First-principles data

substitutional fluorine impurity (F_O) in amorphous InGaZnO<sub>4</sub> prepared by melt quenching at 270 K/ps, at an O site originally bonded to Ga at 1.88 Å, Ga at 1.91 Å, Zn at 2.09 Å, In at 2.28 Å by HSE (remark: a learned potential made the glass; not checked against measurements; one site in one model; may include the glass's own relaxation; the ion has left its site, so it's more like an interstitial near a neutral vacancy; includes a lasting rearrangement of the glass) => E<sub>CBM</sub> - E(+/−) -0.62 eV